{"compound": "Si3N4", "system": "recoiling N atom, β-Si3N4 structure, off the threefold axes, bonded to 3 Si, 182-atom cell at 0 K, kicked about 3° off the line of one of its bonds, away from that neighbour, 54° from pointing at a bonded neighbour, 93° from the c axis, on a line that passes 0.2 Å from the N atom 4.2 Å ahead, one trajectory after a recoil of 20.6 eV", "method": "r2SCAN molecular dynamics", "time at which the potential energy reaches its maximum [fs]": 43.1, "distance between the recoiling atom and its original site at the time of maximum PE [Å]": 3.40, "closest approach between any two nitrogen atoms in the cell [Å]": 1.40, "minimum N–Si distance reached in the cell [Å]": 1.45, "closest approach between any two silicon atoms in the cell [Å]": 2.64}
{"compound": "silicon carbide (SiC)", "space_group": "P6_3mc", "system": "carbon recoil atom, 4H, [0.59 -1 0.41 -0.04] PKA from one of the symmetry-inequivalent sites, CN = 4 (Si), 192-atom box, 0 K, E_PKA = 29.7 eV, 34° off a NN direction, impact parameter b = 0.4 Å for C at 3.0 Å downrange, single run", "method": "r2SCAN molecular dynamics", "time at which the potential energy reaches its maximum [fs]": 42.4, "distance between the recoiling atom and its original site at the time of maximum PE [Å]": 4.04, "closest approach between any two carbon atoms in the cell [Å]": 1.25, "minimum C–Si distance reached in the cell [Å]": 1.31, "closest approach between any two silicon atoms in the cell [Å]": 2.12}
{"compound": "aluminum oxide (Al2O3)", "system": "oxygen recoil atom, corundum lattice, 190-atom box at 0 K, 35.7 eV transferred to an atom with 4 bonds to Al, knocking it away from a bond partner roughly 3° off their bond line, 45° from heading straight at a bonded atom, inclined 60° to the c-axis, O atom 4.5 Å ahead lying 1.0 Å off the initial line of flight, single simulation", "method": "r2SCAN molecular dynamics", "time at which the potential energy reaches its maximum [fs]": 44.2, "distance between the recoiling atom and its original site at the time of maximum PE [Å]": 4.92, "closest approach between any two aluminum atoms in the cell [Å]": 2.30, "minimum Al–O distance reached in the cell [Å]": 1.45, "closest approach between any two oxygen atoms in the cell [Å]": 1.28}
{"compound": "disilicon dinitride oxide (Si2N2O)", "system": "oxygen recoil atom, sinoite structure, c < b < a, PKA bonded to 2 Si, 200-atom supercell, 0 K, recoil along [0.34 -0.12 -1], 70° from the direction to a bonded neighbor, impact parameter 0.9 Å with the N atom 3.4 Å ahead, single trajectory, PKA energy 10.9 eV", "method": "r2SCAN molecular dynamics", "time at which the potential energy reaches its maximum [fs]": 37.8, "distance between the recoiling atom and its original site at the time of maximum PE [Å]": 2.24, "closest approach between any two nitrogen atoms in the cell [Å]": 2.63, "minimum N–O distance reached in the cell [Å]": 1.40, "minimum N–Si distance reached in the cell [Å]": 1.64, "closest approach between any two oxygen atoms in the cell [Å]": 2.31}
{"compound": "silica (SiO2)", "system": "oxygen recoil atom, alpha-quartz phase, 2 bonds to Si, simulation cell of 180 atoms at 0 K, initial velocity roughly 3° from [11-20] and 22° from head-on to a bonded neighbour, O atom 4.9 Å forward along that line and 0.3 Å off it, one run with recoil energy 39.1 eV", "method": "r2SCAN molecular dynamics", "time at which the potential energy reaches its maximum [fs]": 55.3, "distance between the recoiling atom and its original site at the time of maximum PE [Å]": 4.25, "closest approach between any two oxygen atoms in the cell [Å]": 1.75, "minimum O–Si distance reached in the cell [Å]": 1.07, "closest approach between any two silicon atoms in the cell [Å]": 2.36}
{"compound": "aluminum nitride (AlN)", "space_group": "P6_3mc", "system": "nitrogen recoil atom, wurtzite phase, primary knock-on atom with 4 Al nearest neighbors, 192-atom simulation cell, T = 0 K, initial velocity along [-0.37 1 -0.63 0.32], 20° from the vector to a nearest neighbor, aimed 0.7 Å wide of the Al atom 1.8 Å ahead, one 39.1 eV recoil event", "method": "r2SCAN molecular dynamics", "time at which the potential energy reaches its maximum [fs]": 51.6, "distance between the recoiling atom and its original site at the time of maximum PE [Å]": 2.50, "closest approach between any two aluminum atoms in the cell [Å]": 1.96, "minimum Al–N distance reached in the cell [Å]": 1.14, "closest approach between any two nitrogen atoms in the cell [Å]": 1.15}